[r2SCAN meta-GGA] ordered Sn0.5Ge0.125Si0.375 [#160], applied [1-100]–[0001] shear of +2.25%: average nearest-neighbour interatomic distance = 2.558 Å, minimum distance from Sn to its nearest neighbors = 2.599 Å, largest Sn–ligand distance in the first coordination shell = 2.789 Å
[r2SCAN meta-GGA] intermetallic RhPt3 [#221]: average nearest-neighbour interatomic distance = 2.762 Å, unit cell dimension a = 3.906 Å, mean bond length between the Rh site and its 12 nearest neighbours = 2.762 Å
[rVV10] cupric selenite [#2], fixed AgSeO3 cell: average nearest-neighbour interatomic distance = 1.816 Å, mean bond length between the Cu site and its 4 nearest neighbours = 2.038 Å
[r2SCAN meta-GGA] gamma-TeO2 [P212121], -3.6% uniaxial strain along [100], other dimensions held: average nearest-neighbour interatomic distance = 1.877 Å, minimum distance from Te to its nearest neighbors = 1.856 Å, largest Te–ligand distance in the first coordination shell = 2.202 Å
[r2SCAN meta-GGA] intermetallic Zr5Ir [#65], fixed Nb5Ir cell: average nearest-neighbour interatomic distance = 2.771 Å, mean bond length between the Zr site and its 8 nearest neighbours = 2.825 Å
[HSE06 hybrid DFT] InRbF2Cl2 [#123], fixed CsInF2Cl2 cell: average nearest-neighbour interatomic distance = 2.475 Å, mean bond length between the Rb site and its 8 nearest neighbours = 3.497 Å
[r²SCAN+rVV10] BaSrSn4As4 [P2/m], on the lattice of BaSrGe4As4: average nearest-neighbour interatomic distance = 2.752 Å, mean bond length between the Sn site and its 3 nearest neighbours = 2.688 Å
[r2SCAN meta-GGA] Hg4SSeTe2 [#111], fixed Cd4SSeTe2 cell: average nearest-neighbour interatomic distance = 2.660 Å, mean bond length between the Hg site and its 4 nearest neighbours = 2.723 Å
[r2SCAN meta-GGA] intermetallic BaAu2Ga [#166], fixed BaCu2Ga cell: average nearest-neighbour interatomic distance = 2.744 Å, mean bond length between the Au site and its 6 nearest neighbours = 2.722 Å
[r2SCAN meta-GGA] hexagonal diamond Si [P63/mmc], +1% uniaxial strain along [0001], other dimensions held: average nearest-neighbour interatomic distance = 2.356 Å, minimum distance from Si to its nearest neighbors = 2.356 Å, largest Si–ligand distance in the first coordination shell = 2.386 Å
[r2SCAN meta-GGA] Y2La4Pd3Pt3 [I4/mmm], on the lattice of Ca2La4Pd3Pt3: average nearest-neighbour interatomic distance = 3.088 Å, mean bond length between the Y site and its 14 nearest neighbours = 3.267 Å
[HSE06+D3] NaH2N [P-421m], -1.5% biaxial strain in the (001) plane, other dimensions held: average nearest-neighbour interatomic distance = 1.372 Å, minimum distance from N to its nearest neighbors = 1.023 Å, largest N–ligand distance in the first coordination shell = 1.023 Å
[r2SCAN meta-GGA] SnCdS2 [R-3m], on the lattice of SnHgS2: average nearest-neighbour interatomic distance = 2.855 Å, mean bond length between the Cd site and its 12 nearest neighbours = 3.694 Å
[r2SCAN meta-GGA] Tl2PdHgCl6 [C2/m], +1.5% shear strain between [001] and [010]: average nearest-neighbour interatomic distance = 2.488 Å, minimum distance from Hg to its nearest neighbors = 2.319 Å, largest Hg–ligand distance in the first coordination shell = 2.319 Å
[HSE06 hybrid DFT] Ag2Cu2TiTe4 (silver copper titanium telluride) [#121], +1.5% biaxial strain in (001), no Poisson relaxation: average nearest-neighbour interatomic distance = 2.662 Å, minimum distance from Ti to its nearest neighbors = 2.641 Å, largest Ti–ligand distance in the first coordination shell = 2.641 Å
[r2SCAN meta-GGA] AlZnAsSe [#160], -1.5% biaxial strain in (0001), no Poisson relaxation: average nearest-neighbour interatomic distance = 2.413 Å, minimum distance from Zn to its nearest neighbors = 2.407 Å, largest Zn–ligand distance in the first coordination shell = 2.459 Å